DFT results

| Formula | Space group | Functional | Result | lab value |
|---|---|---|---|---|
| PbCdF6 | P-31c | HSE06 | calculated Eg (direct) 4.30 eV; calculated band gap including spin-orbit coupling 4.30 eV; calculated minimum vertical band gap in the presence of SOC 4.30 eV | - |
| La3BC3 | Cmcm | HSE06 | calculated Eg (direct) 0.23 eV; calculated band gap including spin-orbit coupling 0.23 eV; calculated minimum vertical band gap in the presence of SOC 0.23 eV | - |
| Rb2Pd2US4 | C2/m | HSE06 | calculated Eg (direct) 0.29 eV | - |
| MgZn4(Se2O4)(Se2O5)2(SeO3)2 | P1 | HSE06 | calculated Eg (direct) 3.30 eV; calculated band gap including spin-orbit coupling 3.28 eV | - |
| LaBi3O4Br4 | Amm2 | HSE06 | calculated Eg (direct) 3.26 eV; calculated band gap including spin-orbit coupling 2.71 eV; calculated minimum vertical band gap in the presence of SOC 2.81 eV | - |
| CsCo2PuBr8 | R-3 | HSE06 | calculated Eg (direct) 3.11 eV | - |
| SnO | Pca2_1 | HSE06 | calculated Eg (direct) 2.77 eV; calculated band gap including spin-orbit coupling 2.21 eV; calculated minimum vertical band gap in the presence of SOC 2.73 eV | SnO (P4/nmm): smallest direct gap 2.5 eV, band gap 0.7 eV (indirect, optical absorption) |
| LiInTe2 | Pna2_1 | r2SCAN+rVV10 | calculated Eg (direct) 1.98 eV; calculated band gap including spin-orbit coupling 1.70 eV | LiInTe2 (chalcopyrite, I-42d): band gap 1.46 eV; LiInTe2 (tetragonal, I-42d): band gap 1.5 eV (direct) |